DFT results

Crystal & Symmetry & Theory & Result \\
\hline
Sc$_3$In$_2$Te$_6$ & #12 & r2SCAN+rVV10 & band centre from the Fermi level (filled shells, Te 5s) -11.04 eV; electrons per atom (filled shells, Te 5p) 4.6; band centre from the Fermi level (filled shells, Te 5p) -2.57 eV \\
CaLa2ScSe4 & P2/m & r2SCAN+rVV10 & band centre from the Fermi level (filled shells, Se 4p) -4.54 eV \\
Y$_6$SiTe$_5$ & #12 & r2SCAN+rVV10 & band centre from the Fermi level (filled shells, Te 5p) -4.30 eV \\
CuAsS & #166 & r2SCAN+rVV10 & band centre from the Fermi level (filled shells, S 3p) -3.64 eV \\
TlAg2PtBr8 & P-1 & r2SCAN+rVV10 & band centre from the Fermi level (filled shells, Pt 5d) -4.26 eV; electrons per atom (filled shells, Br 4p) 5.3; band centre from the Fermi level (filled shells, Br 4p) -2.77 eV \\
Y$_8$BSe$_4$S$_3$ & #166 & DFT-r2SCAN & band centre from the Fermi level (filled shells, S 3p) -5.48 eV \\
YbFe5P3 & Pnma & DFT-r2SCAN & band centre from the Fermi level (filled shells, P 3p) -5.01 eV \\
K3SnAs3 & Cm & r2SCAN+rVV10 & band centre from the Fermi level (filled shells, As 4s) -10.74 eV; electrons per atom (filled shells, As 4p) 3.8; band centre from the Fermi level (filled shells, As 4p) -2.71 eV \\